Computed values

crystal & symmetry & functional & remark & formation energy [eV per atom] \\
\hline
orthorhombic Bi₂NiCs₂ & Cmcm & revTPSS & doubtful: it includes the strain energy of another functional's geometry & -0.2 \\
Na2InGaTe4 & Amm2 & GGA-PBEsol & - & -0.5 \\
ZnBi2O6 & Pnnm & GGA-PBEsol & - & -1.0 \\
Fe5Hg & Cmmm & HSE & - & 0.1 \\
rhombohedral SnGe₁₂Si & R3m & HSE & doubtful: it includes the strain energy of another functional's geometry & 0.0 \\
monoclinic Ga₃AlAg₆ & Cm & DFT-LDA & doubtful: it includes the strain energy of another functional's geometry & 0.0 \\
orthorhombic Ni₄Pt₃Fe & Immm & PET-OMat-S (machine-learned potential) & - & -0.1 \\
tetragonal AlZr₄ & I4/mmm & GGA-PBEsol & - & -0.2 \\
tetragonal Pt₂VLi & P4/mmm & TM & - & -0.5 \\
hexagonal Ir₆NbTa & P6̄m2 & OFR2 & doubtful: it includes the strain energy of another functional's geometry & -0.7 \\
orthorhombic Pd₅Ni₅Ta₂ & Pmmm & DFT-LDA & doubtful: it includes the strain energy of another functional's geometry & -0.3 \\
tetragonal Ra₂SH₂ & I4/mmm & HSE & - & -1.1 \\
Ta3Nb2VAs3P3 & C2 & PET-OMat-S (machine-learned potential) & - & -0.7 \\
trigonal ReHfS₂Se₂ & P3̄m1 & r²SCAN+rVV10 & doubtful & -0.9 \\
trigonal CuPdCoFe₃ & P3m1 & HSE & doubtful: it includes the strain energy of another functional's geometry & 0.0 \\
orthorhombic Hg₃ZnSTe₃ & Pmm2 & GGA-PBEsol & - & -0.2 \\
orthorhombic PdHf₂C & Cmcm & SevenNet-l3i5 (machine-learned potential) & - & -0.8 \\
orthorhombic MoTi₂Ge₂Si₄ & C222 & r²SCAN & - & -0.4 \\
rhombohedral Ru₄Ag₃ & R3̄m & PET-OMAD-S (machine-learned potential) & - & 0.3 \\
Li2CdGeTe4 & I-42m & GAM & - & -0.4 \\
Fe4CuAl5 & P4/mmm & MACE-MPA-0 (machine-learned potential) & - & -0.3 \\
monoclinic Ba₂SbTaO₆ & C2/m & SevenNet-0 (machine-learned potential) & - & -2.6 \\
Ir4Bi4TeS3 & R3 & DFT-LDA & - & -0.3 \\
CoAu2Cu3Sn6 & P3m1 & MACE-MPA-0 (machine-learned potential) & - & -0.1 \\